Calculated properties

LDA+SOC predicts that MoTaTe4 [P-6m2] has a mean density of states in a window of roughly ±0.2 eV centred on E_F of 0.497 states/eV per atom. r2SCAN predicts that ordered Si0.5Ge0.5 [No. 194] has a mean density of states in a window of roughly ±0.2 eV centred on E_F of 0.342 states/eV per atom, an average Fermi velocity of 11.62 10⁵ m/s, a modulus of rigidity (Hill average) of 33.31 GPa, a Hill-averaged Young's modulus of 87.86 GPa, a ΔE (vs. Imm2 phase) of 459.4 meV/atom and a Poisson's ratio (Hill) of 0.319. PBE gives MnFePtPd5 [Pmmm] a mean density of states in a window of roughly ±0.2 eV centred on E_F of 0.754 states/eV per atom, a spin polarisation near the Fermi level of -13.10 % and a maximum atom-resolved spin moment of 3.897 Bohr magnetons. optB88-vdW gives WN [No. 186] a mean density of states in a window of roughly ±0.2 eV centred on E_F of 0.668 states/eV per atom and an average Fermi velocity of 3.997 10⁵ m/s.